First-principles data

Ag2PbMo2O8 (space group R-3m) was studied in PBEsol (remark: doubtful), where its effective mass of electrons equals 1.38 m_e.